First-principles data

## SrSn₂S₃ in I4/mmm
r2SCAN results
volume: 26 Å³ per atom